Relaxed structures from a DFT study of these cases:
- a Si dangling bond (backed by two Si and one O) with Al in place of the Si near the interface of HfO2/SiO2 on Si(001)
- a Si dangling bond (backed by two Si and one O) near the interface of HfO2/SiO2 on Si(001)

They can include metastable forms and reference structures, such as a clean host or a free molecule. Learned potentials proposed many of the starting structures, and made any amorphous part.

A periodic cell (AlH3Hf33O130Si121), relaxed in HSE06:
288
Lattice="10.8885 0 0 0 10.8885 0 1.0762 -0.3654 37.9438" pbc="T T T"
O 2.841 2.764 0.143
O 8.356 8.094 0.192
Si 4.04 3.862 0.284
Si 1.985 7.016 0.334
Si 9.487 9.258 0.258
Si 1.56 1.801 0.422
Si 7.258 6.942 0.495
Si 7.506 1.788 0.582
Si 9.169 3.57 0.62
Al 3.997 9.303 0.677
Si 0.258 8.137 1.54
Si 2.769 0.182 1.64
Si 8.504 0.011 1.709
Si 5.675 2.786 1.659
Si 3.041 5.474 1.71
Si 8.334 5.376 1.811
Si 5.751 8.146 1.782
Si 0.091 2.802 1.87
Si 4.274 1.41 3.002
Si 9.801 6.804 3.006
Si 1.539 9.543 2.987
Si 1.581 4.175 3.076
Si 4.369 6.796 3.127
Si 7.08 9.576 3.074
Si 9.799 1.293 3.188
Si 6.934 4.106 3.16
Si 5.643 0.033 4.377
Si 8.363 2.707 4.432
Si 2.942 2.764 4.397
Si 0.233 5.502 4.444
Si 2.938 8.202 4.368
Si 8.436 8.173 4.392
Si 5.656 5.463 4.545
Si 0.27 10.837 4.496
Si 1.618 1.379 5.787
Si 6.993 1.369 5.777
Si 4.263 4.093 5.822
Si 9.747 4.096 5.766
Si 7.072 6.841 5.805
Si 1.59 6.863 5.774
Si 9.758 9.506 5.811
Si 4.301 9.55 5.757
Si 8.373 0.006 7.111
Si 0.224 2.734 7.126
Si 5.651 2.734 7.14
Si 2.922 5.491 7.137
Si 5.674 8.198 7.132
Si 2.966 0.025 7.153
Si 8.407 5.453 7.157
Si 0.231 8.167 7.166
Si 4.327 1.384 8.52
Si 9.727 1.37 8.472
Si 1.572 4.124 8.482
Si 7.013 4.088 8.493
Si 4.307 6.822 8.492
Si 9.76 6.812 8.529
Si 1.589 9.538 8.499
Si 7.039 9.554 8.498
Si 11.068 -0.014 9.82
Si 8.359 2.714 9.847
Si 2.965 2.793 9.825
Si 5.706 0.03 9.863
Si 11.11 5.448 9.878
Si 5.66 5.453 9.852
Si 2.966 8.191 9.857
Si 8.381 8.182 9.866
Si 1.573 1.389 11.062
Si 9.695 4.092 11.187
Si 1.596 6.828 11.209
Si 7 6.824 11.211
Si 4.368 9.544 11.195
Si 7.037 1.365 11.28
Si 4.327 4.113 11.261
Si 9.717 9.543 11.255
Si 2.978 0.096 12.391
Si 11.07 2.661 12.42
Si 5.685 2.736 12.645
Si 2.977 5.523 12.594
Si 8.349 5.47 12.562
Si 5.693 8.187 12.622
Si 11.119 8.179 12.566
Si 8.339 -0.035 12.684
Si 1.539 4.048 13.693
Si 1.68 9.614 13.729
Si 4.288 1.32 13.921
Si 9.793 1.329 13.913
Si 9.739 6.823 13.919
Si 7.021 4.13 14.011
Si 4.266 6.926 14.037
Si 7.013 9.484 14.142
Si 0.568 0.19 15.144
Si 2.628 2.524 15.051
Si 10.941 5.184 15.051
Si 8.731 2.973 15.169
Si 3.29 8.782 15.203
Si 5.105 10.404 15.219
Si 5.862 5.772 15.3
Si 8.249 7.852 15.452
O 1.573 1.397 15.582
O 9.846 4.088 15.648
O 7.068 6.773 15.751
H 0.835 5.804 16.142
O 3.042 3.339 16.393
O 8.175 2.201 16.498
O 11.214 10.256 16.545
H 5.381 -0.058 16.621
O 5.129 5.407 16.707
O 2.504 8.667 16.671
O 8.918 8.106 16.939
Si 1.297 9.374 17.517
Si 2.581 3.397 17.941
O 6.468 3.544 17.887
Si 7.86 2.726 17.994
O 10.042 5.934 17.983
O 1.064 4 18.071
Si 5.313 4.649 18.111
Si 9.798 7.523 18.181
O 11.235 8.261 18.204
O 9.216 3.497 18.475
O 2.66 1.917 18.556
O 3.823 4.219 18.614
Si 10.496 4.513 18.634
O 1.972 10.275 18.678
O 7.467 1.512 18.959
O 5.942 5.568 19.287
Si 2.061 0.775 19.509
O 9.026 7.765 19.616
O 11.444 1.273 19.881
O 6.659 10.089 19.97
Si 7.528 0.558 20.246
O 10.703 4.746 20.208
O 9.12 0.265 20.445
Si 6.371 5.196 20.804
O 2.926 0.61 20.857
Si 10.385 1.04 21.05
O 7.81 4.543 21.092
Si 9.193 7.997 21.215
Hf 5.988 8.81 21.292
O 5.263 4.175 21.436
O 6.362 6.67 21.499
O 7.064 1.22 21.635
O 10.348 8.957 21.616
O 3.238 5.779 21.669
Hf 9.704 4.475 21.821
O 10.027 2.424 21.891
O 4.144 8.246 21.879
O 7.843 8.566 22.028
O 9.307 6.585 22.061
O 1.55 7.724 22.15
O 2.838 3.168 22.173
Si 3.873 4.389 22.195
O 11.04 0.292 22.331
Si 3.009 7.208 22.371
O 5.409 10.27 22.575
Hf 3.125 1.054 22.77
O 11.266 4.818 23.148
Hf 0.692 9.252 23.129
Hf 7.568 6.646 23.319
O 2.589 9.978 23.278
Hf 6.57 0.862 23.523
O 4.88 1.949 23.572
O 1.575 1.835 23.72
O 3.829 4.62 23.849
O 6.46 5.023 23.826
Hf 10.427 1.558 23.945
O 8.844 4.879 23.942
O 8.397 1.999 24.001
O 3.34 7.229 24.043
O 5.872 7.621 24.044
Hf 4.436 9.21 24.125
Hf 1.833 3.845 24.175
Hf 10.413 6.047 24.726
O 11.452 7.843 24.659
O 10.63 10.628 24.732
O 8.715 7.451 24.779
O 6.211 10.168 24.892
Hf 7.489 3.622 25.015
Hf 5.033 5.933 24.989
O 3.704 0.343 25.071
O 10.993 3.076 25.257
O 6.564 1.69 25.525
O 1.364 5.498 25.454
Hf 4.527 2.2 25.707
O 2.703 3.019 25.889
O 5.574 4.02 25.93
Hf 2.146 7.329 26.008
O 3.699 8.786 26.025
O 6.687 6.28 26.33
O 3.743 6.037 26.505
O 8.601 9.776 26.518
O 9.774 6.006 26.602
Hf 6.818 -0.235 26.753
Hf 8.291 7.59 26.78
Hf 10.519 10.439 26.787
O 1.449 0.783 26.857
O 7.974 3.763 26.911
O 1.272 9.131 26.872
Hf 3.012 10.48 26.913
O 9.921 1.466 27.045
Hf 0.925 2.719 27.156
O 4.684 0.908 27.349
O 6.497 8.835 27.564
Hf 6.5 4.926 27.897
O 9.965 7.941 28.017
O 1.932 6.909 28.064
O 7.251 1.147 28.182
O 10.376 3.921 28.2
O 2.231 3.79 28.316
Hf 8.862 2.506 28.382
O 4.898 3.687 28.467
Hf 3.368 5.475 28.487
O 8.014 6.183 28.545
Hf 9.946 5.865 28.742
O 5.205 6.406 28.845
O 2.764 9.723 28.875
O 10.612 10.334 28.867
Hf 0.822 8.517 28.973
Hf 5.584 1.887 29.201
O 0.911 1.872 29.361
O 7.286 3.472 29.411
Hf 5.756 8.343 29.393
O 5.392 10.492 29.652
O 3.719 1.513 29.899
O 11.055 6.942 30.107
Hf 2.346 2.975 30.198
O 9.256 1.874 30.269
O 2.885 5.108 30.37
O 7.364 8.224 30.381
Hf 3.598 10.372 30.528
Hf 10.882 0.489 30.582
O 9.53 4.649 30.754
O 4.405 8.49 30.902
O 0.893 9.362 30.88
O 5.845 2.495 31.245
Hf 7.917 3.243 31.401
O 1.933 0.846 31.608
O 1.054 3.689 31.658
Si 7.705 8.412 31.946
Si 10.574 4.496 31.966
O 3.503 3.389 32.059
O 7.071 4.923 32.1
Hf 11.152 7.866 32.137
O 9.164 7.848 32.194
O 9.872 0.1 32.279
O 2.391 7.214 32.255
O 7.46 9.954 32.335
Hf 2.507 5.188 32.448
Si 4.819 2.596 32.512
O 7.809 1.71 32.637
O 11.233 5.814 32.607
O 3.201 9.839 32.71
O 6.504 7.592 32.765
Si 8.406 0.252 32.932
O 4.238 1.118 32.877
O 4.729 5.954 32.948
Si 2.73 0.473 32.998
Hf 4.045 7.951 32.966
O 9.77 3.591 33.081
Si 6.376 5.944 33.105
O 5.423 3.3 33.851
O 11.176 8.712 33.929
O 1.915 0.785 34.319
O 2.422 5.194 34.404
O 7.179 5.848 34.522
O 8.261 0.074 34.556
Si 9.982 3.439 34.739
O 3.409 7.595 34.819
O 11.504 2.887 35.083
O 3.483 2.525 35.339
O 8.793 2.508 35.27
O 9.626 4.91 35.287
O 9.253 7.463 35.253
Si 1.948 1.959 35.448
Si 5.107 2.787 35.38
Si 2.428 6.434 35.435
Si 10.75 8.135 35.364
O 6.196 1.564 35.523
Si 8.48 6.059 35.483
Si 7.811 1.247 35.568
O 11.818 6.98 35.72
O 5.443 3.79 36.621
O 10.812 9.216 36.606
O 1.848 1.283 36.916
O 2.817 5.829 36.895
O 7.873 5.988 36.986
O 8.136 0.789 37.074
H 10.727 3.621 37.232
O 4.043 7.857 37.831

A periodic cell (AlH3Hf33O130Si121, charge -1, net moment 1 μB), relaxed in HSE06:
288
Lattice="10.8885 0 0 0 10.8885 0 1.0762 -0.3654 37.9438" pbc="T T T"
O 2.826 2.767 0.142
O 8.355 8.079 0.191
Al 4.145 9.451 0.175
Si 4.025 3.859 0.299
Si 2 7.05 0.344
Si 9.474 9.251 0.278
Si 1.582 1.753 0.446
Si 7.21 6.971 0.522
Si 7.502 1.793 0.596
Si 9.162 3.574 0.633
Si 2.828 0.078 1.56
Si 0.257 8.141 1.55
Si 8.482 0.005 1.719
Si 5.659 2.773 1.665
Si 3.038 5.486 1.713
Si 5.639 8.221 1.687
Si 8.308 5.385 1.812
Si 0.091 2.785 1.862
Si 4.239 1.374 2.964
Si 9.787 6.802 3
Si 7.031 9.548 3.033
Si 1.55 9.563 2.962
Si 1.57 4.175 3.063
Si 4.381 6.826 3.095
Si 9.787 1.291 3.187
Si 6.918 4.102 3.16
Si 2.927 8.203 4.341
Si 5.626 0.026 4.35
Si 8.348 2.703 4.427
Si 2.933 2.75 4.37
Si 0.221 5.499 4.434
Si 8.408 8.175 4.367
Si 5.634 5.471 4.526
Si 0.262 10.827 4.478
Si 4.287 9.547 5.738
Si 1.604 1.376 5.768
Si 6.973 1.359 5.761
Si 4.249 4.088 5.8
Si 9.735 4.094 5.757
Si 7.057 6.837 5.789
Si 1.583 6.865 5.756
Si 9.738 9.505 5.792
Si 2.954 0.022 7.136
Si 8.356 0.002 7.098
Si 0.214 2.73 7.113
Si 5.636 2.729 7.123
Si 2.909 5.486 7.119
Si 8.393 5.452 7.145
Si 0.215 8.166 7.147
Si 5.661 8.196 7.117
Si 4.315 1.38 8.507
Si 9.713 1.366 8.457
Si 1.56 4.122 8.47
Si 7 4.084 8.478
Si 4.294 6.819 8.476
Si 9.749 6.811 8.516
Si 1.576 9.536 8.482
Si 7.024 9.551 8.487
Si 11.056 -0.016 9.807
Si 8.347 2.711 9.834
Si 2.954 2.79 9.813
Si 5.648 5.45 9.839
Si 2.953 8.188 9.842
Si 5.692 0.026 9.854
Si 11.099 5.446 9.866
Si 8.369 8.181 9.854
Si 1.56 1.386 11.052
Si 9.684 4.089 11.177
Si 1.585 6.826 11.199
Si 6.989 6.82 11.199
Si 4.354 9.54 11.187
Si 9.706 9.541 11.244
Si 7.026 1.362 11.269
Si 4.316 4.11 11.25
Si 2.964 0.093 12.383
Si 11.059 2.659 12.412
Si 5.674 2.734 12.635
Si 2.966 5.521 12.585
Si 8.338 5.467 12.552
Si 5.682 8.182 12.613
Si 11.107 8.178 12.557
Si 8.329 -0.036 12.675
Si 1.529 4.045 13.688
Si 1.667 9.612 13.726
Si 4.277 1.318 13.911
Si 9.783 1.328 13.908
Si 9.729 6.821 13.911
Si 7.011 4.127 14.003
Si 4.256 6.922 14.032
Si 7.004 9.482 14.133
Si 2.62 2.522 15.045
Si 10.93 5.183 15.043
Si 0.559 0.191 15.14
Si 8.722 2.973 15.164
Si 3.28 8.78 15.196
Si 5.095 10.402 15.209
Si 5.856 5.771 15.294
Si 8.24 7.85 15.444
O 1.565 1.397 15.586
O 9.836 4.088 15.651
O 7.059 6.772 15.755
H 0.819 5.803 16.138
O 3.038 3.333 16.393
O 8.169 2.206 16.501
O 11.206 10.263 16.549
H 5.367 -0.063 16.613
O 5.128 5.403 16.709
O 2.5 8.673 16.673
O 8.911 8.103 16.937
Si 1.292 9.379 17.514
Si 2.58 3.397 17.938
O 6.468 3.546 17.907
Si 7.86 2.728 17.996
O 10.038 5.937 17.995
O 1.064 4.002 18.076
Si 5.311 4.651 18.113
Si 9.793 7.527 18.178
O 11.23 8.265 18.204
O 9.217 3.497 18.482
O 2.656 1.919 18.565
O 3.821 4.218 18.615
Si 10.496 4.514 18.637
O 1.964 10.277 18.684
O 7.473 1.512 18.963
O 5.935 5.574 19.292
Si 2.057 0.776 19.514
O 9.025 7.775 19.618
O 11.441 1.275 19.89
O 6.657 10.094 19.98
O 10.704 4.743 20.212
Si 7.526 0.564 20.254
O 9.117 0.268 20.462
Si 6.371 5.201 20.806
O 2.921 0.612 20.863
Si 10.384 1.044 21.061
O 7.811 4.547 21.093
Si 9.194 8.002 21.217
Hf 5.989 8.813 21.301
O 5.265 4.181 21.443
O 6.366 6.675 21.503
O 7.059 1.228 21.64
O 10.351 8.959 21.623
O 3.238 5.784 21.674
Hf 9.706 4.479 21.825
O 10.028 2.428 21.901
O 4.143 8.25 21.872
O 7.846 8.571 22.034
O 9.307 6.588 22.061
O 2.842 3.172 22.18
Si 3.875 4.395 22.202
O 1.55 7.727 22.158
O 11.038 0.295 22.341
Si 3.011 7.214 22.375
O 5.408 10.276 22.583
Hf 3.128 1.058 22.777
Hf 0.692 9.255 23.138
O 11.268 4.82 23.153
Hf 7.572 6.653 23.325
O 2.59 9.981 23.284
Hf 6.572 0.867 23.532
O 4.882 1.954 23.579
O 1.578 1.838 23.724
O 6.464 5.03 23.828
O 3.83 4.628 23.854
O 8.847 4.885 23.947
Hf 10.43 1.561 23.959
O 8.399 2.002 24.007
O 3.345 7.238 24.046
O 5.875 7.63 24.044
Hf 4.437 9.219 24.137
Hf 1.836 3.848 24.184
Hf 10.416 6.051 24.736
O 11.454 7.847 24.667
O 10.634 10.63 24.741
O 8.719 7.456 24.785
O 6.216 10.174 24.9
Hf 7.49 3.627 25.021
Hf 5.038 5.939 24.995
O 3.709 0.344 25.075
O 10.999 3.08 25.265
O 6.568 1.697 25.53
O 1.369 5.503 25.458
Hf 4.531 2.201 25.718
O 2.709 3.021 25.894
O 5.576 4.024 25.93
Hf 2.151 7.333 26.018
O 3.704 8.79 26.034
O 6.691 6.284 26.333
O 3.748 6.042 26.508
O 8.603 9.782 26.527
O 9.781 6.012 26.61
Hf 6.819 -0.231 26.766
Hf 8.296 7.595 26.791
Hf 10.522 10.441 26.801
O 1.455 0.785 26.86
O 7.979 3.77 26.913
O 1.278 9.135 26.88
Hf 3.015 10.482 26.928
O 9.925 1.469 27.051
Hf 0.932 2.722 27.173
O 4.691 0.906 27.352
O 6.498 8.841 27.573
Hf 6.507 4.932 27.906
O 9.97 7.948 28.024
O 1.944 6.918 28.069
O 7.257 1.155 28.188
O 10.382 3.929 28.202
O 2.239 3.798 28.319
Hf 8.869 2.512 28.392
O 4.908 3.691 28.468
Hf 3.376 5.481 28.498
O 8.019 6.192 28.548
Hf 9.952 5.87 28.759
O 5.213 6.411 28.848
O 2.772 9.734 28.887
O 10.62 10.34 28.873
Hf 0.828 8.522 28.987
Hf 5.592 1.893 29.218
O 0.92 1.88 29.355
O 7.297 3.483 29.416
Hf 5.758 8.351 29.408
O 5.404 10.506 29.663
O 3.723 1.522 29.897
O 11.068 6.943 30.107
Hf 2.351 2.986 30.209
O 9.27 1.886 30.27
O 2.893 5.114 30.373
O 7.367 8.221 30.386
Hf 3.608 10.383 30.546
Hf 10.892 0.496 30.593
O 9.54 4.665 30.751
O 4.411 8.503 30.91
O 0.895 9.368 30.888
O 5.847 2.51 31.247
Hf 7.926 3.256 31.417
O 1.936 0.854 31.608
O 1.057 3.698 31.659
Si 10.579 4.508 31.97
Si 7.713 8.41 31.953
O 3.506 3.396 32.059
O 7.069 4.932 32.101
O 9.174 7.847 32.185
Hf 11.163 7.877 32.163
O 9.876 0.107 32.276
O 2.4 7.224 32.263
O 7.472 9.955 32.329
Si 4.821 2.604 32.52
Hf 2.517 5.198 32.469
O 7.81 1.707 32.619
O 11.242 5.824 32.61
O 3.196 9.846 32.711
O 6.512 7.594 32.771
Si 8.41 0.254 32.937
O 4.24 1.117 32.855
Si 2.729 0.482 33.006
O 4.731 5.963 32.953
Hf 4.049 7.961 33.001
O 9.766 3.602 33.073
Si 6.379 5.946 33.119
O 5.421 3.306 33.855
O 11.165 8.726 33.941
O 1.911 0.792 34.319
O 2.425 5.197 34.413
O 7.179 5.844 34.528
O 8.266 0.079 34.553
Si 9.981 3.443 34.745
O 3.397 7.59 34.823
O 11.504 2.888 35.076
O 8.783 2.511 35.24
O 9.244 7.465 35.245
O 3.483 2.523 35.324
O 9.625 4.916 35.28
Si 5.106 2.787 35.394
Si 10.736 8.14 35.38
O 6.202 1.571 35.51
Si 1.948 1.957 35.467
Si 8.476 6.062 35.504
Si 2.419 6.43 35.462
Si 7.811 1.248 35.576
O 11.804 6.975 35.7
O 5.435 3.79 36.629
O 10.806 9.212 36.618
O 1.852 1.279 36.923
O 2.794 5.828 36.915
O 7.873 5.983 36.998
O 8.166 0.811 37.07
H 10.699 3.613 37.232
O 4.019 7.877 37.803

A periodic cell (AlH3Hf33O130Si121, charge -2), relaxed in HSE06:
288
Lattice="10.8885 0 0 0 10.8885 0 1.0762 -0.3654 37.9438" pbc="T T T"
O 2.838 2.765 0.112
O 8.363 8.082 0.162
Si 4.035 3.862 0.308
Si 9.484 9.254 0.285
Si 1.567 1.8 0.444
Si 1.987 7.022 0.363
Si 7.262 6.943 0.521
Si 7.502 1.787 0.624
Si 9.164 3.56 0.655
Al 3.981 9.278 0.744
Si 0.257 8.14 1.564
Si 8.501 0.003 1.734
Si 2.769 0.183 1.665
Si 5.665 2.789 1.682
Si 3.04 5.473 1.732
Si 8.33 5.375 1.834
Si 5.759 8.14 1.813
Si 0.095 2.794 1.889
Si 4.267 1.416 3.029
Si 9.798 6.803 3.03
Si 1.534 9.55 3.011
Si 1.579 4.173 3.101
Si 7.084 9.571 3.107
Si 9.797 1.288 3.213
Si 6.922 4.11 3.185
Si 4.369 6.795 3.155
Si 5.639 0.033 4.389
Si 8.356 2.706 4.428
Si 2.938 2.767 4.415
Si 2.935 8.208 4.369
Si 8.44 8.168 4.412
Si 0.229 5.502 4.46
Si 0.264 10.837 4.516
Si 5.65 5.46 4.567
Si 1.617 1.38 5.803
Si 6.994 1.373 5.783
Si 4.258 4.089 5.843
Si 9.737 4.09 5.772
Si 7.072 6.84 5.822
Si 1.593 6.868 5.78
Si 4.294 9.549 5.766
Si 9.758 9.499 5.832
Si 8.372 0.006 7.103
Si 0.215 2.734 7.12
Si 5.651 2.729 7.136
Si 2.918 5.492 7.133
Si 5.668 8.2 7.127
Si 2.966 0.022 7.152
Si 8.406 5.446 7.155
Si 0.233 8.163 7.169
Si 4.325 1.383 8.519
Si 9.72 1.372 8.465
Si 1.564 4.126 8.475
Si 7.011 4.085 8.49
Si 4.301 6.827 8.486
Si 9.756 6.809 8.525
Si 1.592 9.535 8.499
Si 7.037 9.555 8.489
Si 5.702 0.025 9.847
Si 11.061 -0.013 9.796
Si 8.357 2.714 9.829
Si 2.96 2.796 9.8
Si 5.654 5.452 9.829
Si 2.968 8.191 9.842
Si 8.378 8.184 9.841
Si 11.105 5.446 9.863
Si 1.569 1.389 11.036
Si 4.321 4.111 11.238
Si 9.691 4.089 11.171
Si 1.595 6.828 11.191
Si 6.998 6.823 11.184
Si 4.37 9.538 11.183
Si 9.711 9.545 11.231
Si 7.037 1.364 11.259
Si 2.975 0.096 12.351
Si 11.067 2.656 12.383
Si 8.345 5.47 12.521
Si 11.113 8.183 12.534
Si 5.679 2.738 12.608
Si 2.975 5.521 12.565
Si 5.693 8.18 12.591
Si 8.34 -0.038 12.654
Si 1.532 4.045 13.662
Si 1.676 9.618 13.698
Si 4.279 1.324 13.881
Si 9.791 1.332 13.884
Si 9.731 6.823 13.884
Si 7.019 4.133 13.972
Si 4.262 6.927 14.009
Si 7.013 9.479 14.108
Si 2.622 2.522 15.012
Si 10.929 5.182 15.008
Si 0.568 0.196 15.108
Si 8.729 2.982 15.127
Si 3.29 8.788 15.161
Si 5.098 10.404 15.167
Si 5.865 5.773 15.261
Si 8.243 7.849 15.413
O 1.571 1.4 15.573
O 9.84 4.092 15.64
O 7.066 6.771 15.744
H 0.819 5.802 16.106
O 3.046 3.328 16.371
O 8.166 2.22 16.473
O 11.213 10.269 16.527
H 5.373 -0.06 16.573
O 2.509 8.675 16.649
O 5.147 5.391 16.685
O 8.913 8.103 16.919
Si 1.3 9.381 17.48
Si 2.585 3.395 17.908
O 6.468 3.533 17.924
Si 7.867 2.724 17.968
O 10.045 5.939 17.987
O 1.069 3.999 18.064
Si 5.314 4.648 18.088
Si 9.8 7.532 18.15
O 11.236 8.272 18.185
O 9.22 3.495 18.469
O 2.66 1.923 18.555
O 3.822 4.22 18.595
Si 10.5 4.511 18.611
O 1.966 10.274 18.667
O 7.499 1.498 18.938
O 5.928 5.573 19.279
Si 2.059 0.773 19.49
O 9.037 7.774 19.604
O 11.443 1.272 19.878
O 6.662 10.09 19.963
Si 7.534 0.559 20.231
O 10.701 4.735 20.195
O 9.121 0.255 20.459
O 2.919 0.614 20.848
Si 6.362 5.193 20.789
Si 10.388 1.038 21.046
O 7.803 4.545 21.09
Si 9.194 7.994 21.2
Hf 5.988 8.804 21.272
O 5.259 4.173 21.434
O 6.352 6.663 21.496
O 7.062 1.226 21.618
O 10.341 8.954 21.631
O 3.235 5.78 21.674
Hf 9.704 4.475 21.801
O 10.028 2.421 21.89
O 4.142 8.247 21.876
O 7.839 8.555 22.013
O 9.306 6.581 22.051
O 2.83 3.173 22.171
Si 3.871 4.388 22.194
O 1.548 7.725 22.154
O 11.046 0.293 22.33
Si 3.009 7.211 22.372
O 5.43 10.255 22.564
Hf 3.119 1.059 22.759
O 11.259 4.816 23.145
Hf 0.691 9.255 23.13
Hf 7.564 6.642 23.307
O 2.59 9.981 23.272
Hf 6.576 0.862 23.507
O 4.884 1.943 23.551
O 1.571 1.839 23.72
O 6.453 5.023 23.827
Hf 10.425 1.562 23.941
O 3.829 4.614 23.851
O 8.837 4.883 23.942
O 8.396 2.003 23.995
O 3.339 7.23 24.043
O 5.871 7.619 24.042
Hf 4.437 9.216 24.121
Hf 1.829 3.845 24.175
Hf 10.407 6.051 24.72
O 11.447 7.848 24.661
O 10.632 10.633 24.734
O 8.708 7.454 24.771
O 6.205 10.171 24.89
Hf 7.481 3.623 25.013
Hf 5.03 5.937 24.991
O 3.701 0.344 25.068
O 10.988 3.077 25.258
O 1.359 5.503 25.448
O 6.558 1.698 25.514
Hf 4.513 2.202 25.683
O 2.692 3.029 25.897
O 5.569 4.027 25.938
Hf 2.141 7.333 26.012
O 3.695 8.785 26.023
O 6.681 6.29 26.33
O 3.737 6.041 26.507
O 8.594 9.788 26.516
O 9.774 6.017 26.599
Hf 6.796 -0.224 26.751
Hf 8.287 7.604 26.774
Hf 10.513 10.443 26.791
O 1.449 0.788 26.865
O 7.971 3.771 26.909
O 1.27 9.137 26.875
Hf 3.017 10.485 26.912
O 9.921 1.472 27.051
Hf 0.925 2.723 27.16
O 4.696 0.925 27.344
O 6.506 8.836 27.569
Hf 6.498 4.937 27.896
O 9.963 7.954 28.013
O 1.929 6.916 28.066
O 7.252 1.16 28.179
O 10.373 3.932 28.199
O 2.225 3.8 28.322
Hf 8.859 2.515 28.383
O 4.89 3.722 28.489
Hf 3.371 5.48 28.496
O 8.013 6.193 28.543
Hf 9.945 5.876 28.739
O 5.204 6.424 28.845
O 2.76 9.734 28.883
O 10.609 10.343 28.871
Hf 11.708 8.525 28.979
Hf 5.58 1.902 29.191
O 0.907 1.883 29.365
O 7.285 3.484 29.409
Hf 5.756 8.357 29.395
O 5.394 10.508 29.651
O 3.715 1.525 29.889
O 11.049 6.949 30.104
Hf 2.343 2.987 30.204
O 9.253 1.882 30.267
O 2.878 5.12 30.375
O 7.36 8.236 30.389
Hf 3.601 10.386 30.533
Hf 10.879 0.497 30.588
O 9.53 4.654 30.759
O 4.407 8.506 30.905
O 0.881 9.368 30.887
O 5.84 2.51 31.242
Hf 7.912 3.254 31.406
O 1.932 0.853 31.606
O 1.05 3.694 31.665
Si 10.569 4.501 31.976
Si 7.704 8.419 31.954
O 3.501 3.398 32.06
O 7.067 4.934 32.102
O 9.162 7.851 32.191
Hf 11.151 7.875 32.156
O 9.868 0.115 32.283
O 2.389 7.222 32.257
O 7.464 9.961 32.345
Si 4.819 2.606 32.517
Hf 2.504 5.195 32.463
O 7.803 1.715 32.628
O 11.232 5.821 32.608
O 3.194 9.847 32.709
O 6.503 7.6 32.772
Si 8.404 0.264 32.946
O 4.237 1.12 32.857
Si 2.726 0.482 33.001
O 4.729 5.963 32.951
Hf 4.04 7.958 32.98
O 9.766 3.598 33.088
Si 6.376 5.95 33.117
O 5.421 3.303 33.856
O 11.161 8.725 33.936
O 1.911 0.795 34.318
O 2.428 5.207 34.41
O 7.178 5.854 34.528
O 8.258 0.09 34.565
Si 9.981 3.446 34.757
O 3.403 7.603 34.818
O 11.505 2.891 35.081
O 9.245 7.47 35.245
O 3.481 2.53 35.321
O 8.786 2.514 35.266
O 9.623 4.921 35.286
Si 5.105 2.794 35.398
Si 10.739 8.146 35.381
O 6.194 1.567 35.52
Si 1.949 1.96 35.465
Si 8.476 6.068 35.505
Si 2.425 6.442 35.456
Si 7.809 1.255 35.596
O 11.808 6.981 35.697
O 5.441 3.798 36.628
O 10.815 9.217 36.617
O 1.854 1.279 36.92
O 2.804 5.842 36.908
O 7.868 5.991 36.998
O 8.136 0.801 37.092
H 10.697 3.603 37.252
O 4.048 7.852 37.828
